Within GW (G0W0@PBE), rock-salt MgS in Fm-3m is found to have a theoretical band-gap energy of 4.3 eV.
Within GGA-PBE, zinc-blende AlAs in F-43m is found to have a theoretical band-gap energy of 1.5 eV. In experiments on it, the band gap is 2.16 eV (cubic, indirect).